PdGeS3 (C2/m), S vacancy, site 4i at 0.42 0 0.71
functional: r2SCAN+rVV10 with HSE06 band edges
emission FWHM at room temperature for hole capture in charge state -1: 0.30 eV

chalcopyrite BeGeN₂, antisite germanium on the nitrogen sublattice (GeN)
functional: r2SCAN with HSE06 band edges
emission FWHM at room temperature for hole capture in charge state -1: 0.56 eV